Simulation summary

At the DSH level, GaBN2 (P3m1) (biaxially strained by -1% in the (0001) plane) shows a computed E_gap of 5.17 eV.
At the MN15-L level, Re3Pt12Cu (P4/mmm) shows a computed E_gap of 0.00 eV.
At the r²SCAN level, Cs3SeO4F (I4/mcm) shows a computed E_gap of 4.94 eV.
According to RS-DDH, Cs2Rb2HgSb2 (R-3m) (biaxially strained by +2% in the (0001) plane) has a computed E_gap of 1.56 eV.
According to MN15-L, Ac2HfN2S2 (I4/mmm) has a computed E_gap of 1.35 eV.
According to PBEsol, FeRh2Al (P4/mmm) (up-up-down magnetic order) has a computed E_gap of 0.00 eV.
According to r2SCANh, LiLuO2 (I41/amd) (biaxially strained by -0.75% in the (110) plane) has a computed E_gap of 5.60 eV.
At the HSE06+D3(BJ) level, Sn2Pt3S5Se5 (P3m1) shows a computed E_gap of 0.27 eV.
According to HSE03, FeCoPd4Ni10 (C2/m) (under uniaxial strain of -1% in the [010] direction) has a computed E_gap of 0.00 eV.
According to r²SCAN, NiMoF6 (R-3) (+2.4% uniaxial strain along [0001], other dimensions held) has a computed E_gap of 0.59 eV.
At the M06-SX level, ordered Rb0.5K0.5PbSb (P3m1) shows a computed E_gap of 0.61 eV.
At the PBEsol level, CaPdMg6 (P4/mmm) shows a computed E_gap of 0.00 eV.